Task: estimate the PW91 result for AgNa in Fd-3m.
Answer: electronic density of states near the Fermi level (within about 0.2 eV) 0.302 states/eV per atom and average electron speed at the Fermi level 8.984 10⁵ m/s

Task: estimate the PET-OMat-S (machine-learned potential) result for Ti2ZrMoC4 in C2/m.
Answer: VRH shear modulus G 172.1 GPa, Hill-averaged Young's modulus 422.3 GPa, Hill-averaged Poisson ratio 0.227, polycrystalline longitudinal elastic wave velocity vl 8.776 km s⁻¹, isotropic aggregate VS 5.218 km s⁻¹ and Debye temperature (elastic) 776.6 K